As3Cd3Pb2Sb3Sn (space group Cm); SG4; theoretical bandgap energy: 0.0 eV
Cr5Ni3 (space group Cmmm); DFT-PBEsol; elastic Debye temperature θ_D: 515.3 K